| compound | symmetry | theory | result |
|---|---|---|---|
| monoclinic Sn7Fe2Ca6 | C2/m | r²SCAN | formation energy per atom -0.5 eV per atom |
| Sc2MnSn2 | C2/m | r²SCAN | net spin moment 0.0 μB/atom |
| CuNbO3Cl | P-1 | r²SCAN+U | formation energy per atom -2.0 eV per atom |
| tetragonal CdTl2I2Cl2 | I4/mmm | HSE06 | theoretical minimum direct energy gap 3.41 eV; theoretical fundamental gap including spin–orbit effects 2.75 eV; theoretical smallest same-k valence-to-conduction gap with SOC 3.03 eV |
| ZrSiTe4 | Cmc21 | r²SCAN+rVV10 | ratio of bulk modulus to shear modulus 1.41; speed of longitudinal sound waves 3.11 km s⁻¹; transverse elastic wave velocity vt 1.88 km s⁻¹; mean sound velocity vm 2.08 km s⁻¹; Debye temperature 201 K; κph,min 0.40 W/mK |
| Tl4WF7 | C2/m | HSE06 | theoretical minimum direct energy gap 1.81 eV |
| orthorhombic GaInPt | Pnma | r²SCAN | formation energy per atom -0.6 eV per atom |
| orthorhombic PtPd2Ni2 | Immm | r²SCAN | imaginary part of the interband dielectric function at 0.5 eV 122; imaginary part of the interband dielectric function at 0.75 eV 68; imaginary part of the interband dielectric function at 1 eV 51; imaginary part of the interband dielectric function at 1.25 eV 39; imaginary part of the interband dielectric function at 1.5 eV 30; imaginary part of the interband dielectric function at 2 eV 19 |